Formula	Case	Theory	Result
gaseous SnCl3(OiPr)	-	PBE0-D3(BJ)	Sn-Cl bond length (central atom to ligand) 2.299 Å; Sn-O bond length (central atom to ligand) 1.930 Å; q_IAO of the central Sn 1.44 e; QTAIM charge on the central Sn 2.17 e
gaseous SnCl(NMe2)2	name: chlorobis(dimethylamido)tin	ωB97X-D3(BJ)	interatomic distance d(Sn-Cl) 2.363 Å; center-to-ligand d_min(Sn–N) 2.043 Å; maximum centre-to-ligand Sn–N distance 2.055 Å; smallest chlorine–tin–nitrogen angle 100 degrees; maximum Cl-Sn-N angle 105 degrees; angle N-Sn-N 104 degrees
gaseous SnCl2(C2H4)	name: dichloro(ethylene)tin	ωB97X-D3(BJ)	Sn–Cl interatomic distance (central atom to ligand) 2.375 Å; center-to-ligand d_min(Sn–C) 2.937 Å; maximum centre-to-ligand Sn–C distance 3.000 Å; smallest C2H4-Sn-Cl angle 83 degrees; largest C2H4-Sn-Cl angle 88 degrees; angle Cl-Sn-Cl 98 degrees
gaseous SnCl2I2	name: dichlorodiiodotin	ωB97X-D3(BJ)	Sn–Cl interatomic distance (central atom to ligand) 2.293 Å; Sn–I interatomic distance (central atom to ligand) 2.601 Å; angle Cl-Sn-Cl 107 degrees; angle subtended at Sn by Cl and I 109 degrees; angle I-Sn-I 113 degrees
gaseous SnCl4	name: tin tetrachloride	ωB97X-D3(BJ)	Sn–Cl interatomic distance (central atom to ligand) 2.275 Å; narrowest Cl–Sn–Cl angle 109 degrees; maximum Cl-Sn-Cl angle 110 degrees
pre-reaction complex for the gas-phase abstraction reaction SnCl2 + H → SnCl + HCl	calculated as a doublet	ωB97X-D3(BJ)	length of the Sn–Cl bond that is cleaved in the reaction 2.32 Å; Sn-Cl Mayer bond order (bond broken by the reaction) 1.00; distance between the H and Cl atoms that become bonded in the reaction 3.27 Å; Mayer bond index of the H-Cl bond that the reaction creates 0.03
gaseous SnCl4(NH2Me)	-	PBE0-D3(BJ)	Sn-Cl bond length (central atom to ligand) 2.335 Å; Sn-N bond length (central atom to ligand) 2.327 Å; q_IAO of the central Sn 1.29 e; QTAIM charge on the central Sn 2.12 e
gas-phase reaction SnCl2 + CH3OH → Sn(CH3O)Cl + HCl	-	ωB97X-D3(BJ)	length of the first reactant's tin–chlorine bond undergoing reaction 2.35 Å; Sn-Cl Mayer BO (reacting bond, reactant 1) 1.01; Hirshfeld charge q_Sn in reactant 1 0.49 e; H–O interatomic distance for the bond undergoing reaction in the second reactant 0.96 Å; BO_Mayer(H–O) of the reacting bond in reactant 2 0.98
gaseous SnClI3⁺	doublet, cation of: chlorotriiodotin	ωB97X-D3(BJ)	interatomic distance d(Sn-Cl) 2.253 Å; center-to-ligand d_min(Sn–I) 2.557 Å; maximum centre-to-ligand Sn–I distance 2.671 Å; smallest chlorine–tin–iodine angle 111 degrees; maximum Cl-Sn-I angle 118 degrees; narrowest I–Sn–I angle 74 degrees